First-principles data

At the r²SCAN level, olivine-type NaYbGeO₄ shows an effective density of states at the valence band edge at room temperature of 1.5e+20 cm⁻³, a VB1–VB2 splitting in the spin channel of the VBM of 0.00 eV and a separation of the valence-band edges of the two spin channels of 0.40 eV.
At the r²SCAN+rVV10 level, Na₃CePu₃S₈ (space group R-3m, rhombohedral) shows an effective density of states at the valence band edge at room temperature of 9.5e+20 cm⁻³, a VB1–VB2 splitting in the spin channel of the VBM of 0.00 eV and a separation of the valence-band edges of the two spin channels of 1.48 eV.
According to r²SCAN, Li₂ScPuS₄ (space group P2/m, monoclinic) has an effective density of states at the valence band edge at room temperature of 4.6e+19 cm⁻³, a VB1–VB2 splitting in the spin channel of the VBM of 0.28 eV and a separation of the valence-band edges of the two spin channels of 1.63 eV.
At the r²SCAN level, LiMnNpS₄ (space group C2/c, monoclinic) shows an effective density of states at the valence band edge at room temperature of 6.6e+19 cm⁻³, a VB1–VB2 splitting in the spin channel of the VBM of 0.08 eV and a separation of the valence-band edges of the two spin channels of 0.91 eV.
At the r²SCAN+rVV10 level, TiMoTe₃F (space group P3m1, trigonal) shows an effective density of states at the valence band edge at room temperature of 7e+19 cm⁻³, a VB1–VB2 splitting in the spin channel of the VBM of 0.00 eV and a separation of the valence-band edges of the two spin channels of 0.11 eV.
According to r²SCAN+rVV10, RbAgPuCl6 (space group P-31c) has an effective density of states at the valence band edge at room temperature of 6.6e+20 cm⁻³, a VB1–VB2 splitting in the spin channel of the VBM of 0.00 eV and a separation of the valence-band edges of the two spin channels of 0.11 eV.
According to r²SCAN+U, Sr₂Co₃O₈ (space group P-1, triclinic) has an effective density of states at the valence band edge at room temperature of 8.9e+19 cm⁻³, a VB1–VB2 splitting in the spin channel of the VBM of 0.09 eV and a separation of the valence-band edges of the two spin channels of 0.14 eV.
According to r²SCAN+U, Ni(VO)₂(PO₄)₂·4H₂O (space group I4/m, tetragonal) has an effective density of states at the valence band edge at room temperature of 3e+20 cm⁻³, a VB1–VB2 splitting in the spin channel of the VBM of 0.02 eV and a separation of the valence-band edges of the two spin channels of 1.21 eV.
At the r²SCAN+rVV10 level, RbAmI₆ (space group P-1, triclinic) shows an effective density of states at the valence band edge at room temperature of 5.3e+19 cm⁻³, a VB1–VB2 splitting in the spin channel of the VBM of 0.04 eV and a separation of the valence-band edges of the two spin channels of 0.28 eV.
At the r²SCAN+U level, FePaMoO6 (space group P-31c) shows an effective density of states at the valence band edge at room temperature of 5.4e+19 cm⁻³, a VB1–VB2 splitting in the spin channel of the VBM of 0.00 eV and a separation of the valence-band edges of the two spin channels of 1.33 eV.
According to r²SCAN, EuTiSiO₅ (space group C2/c, monoclinic) has an effective density of states at the valence band edge at room temperature of 1.4e+21 cm⁻³ and a VB1–VB2 splitting in the spin channel of the VBM of 0.00 eV.
According to r²SCAN+rVV10, Rb₃Ac₂UTe₆ (space group C2/m, monoclinic) has an effective density of states at the valence band edge at room temperature of 1.1e+21 cm⁻³, a VB1–VB2 splitting in the spin channel of the VBM of 0.00 eV and a separation of the valence-band edges of the two spin channels of 1.44 eV.